DFT results

Calculations on the (001) surface of rock-salt tin(II) selenide (6.0 Å thick layer) with r2SCAN meta-GGA yield a mean distance to the nearest neighbour of 2.686 Å, a distance between the film's outermost nuclei of 2.862 Å and a shortest distance between two atoms of 2.686 Å.

With DFT (PBEsol), we obtain for the (10-10) surface of wurtzite cadmium(II) selenide (P63mc, no. 186) (11.2 Å thick layer) a mean distance to the nearest neighbour of 2.590 Å, a distance between the film's outermost nuclei of 9.239 Å and a shortest distance between two atoms of 2.526 Å.

With DFT (PBEsol), we obtain for the (11-20) surface of GeSnSSe (R3m, no. 160) (6.0 Å thick layer) a mean distance to the nearest neighbour of 2.480 Å, a distance between the film's outermost nuclei of 3.959 Å and a shortest distance between two atoms of 2.333 Å.

Calculations on the (0001) surface of C40 vanadium disilicide (10.5 Å thick layer) with DFT (PBEsol) yield a mean distance to the nearest neighbour of 2.467 Å, a distance between the film's outermost nuclei of 8.537 Å and a shortest distance between two atoms of 2.424 Å.